Calculated properties

With r2SCAN meta-GGA, we obtain for C₅Co₅NaY₄ (P4₂/m) a mean atomic volume of 15.4 A^3/atom.
With r2SCAN meta-GGA, we obtain for BIr₂Sc₆ (P6̄2m) a magnetization M of 0.18 μB per atom.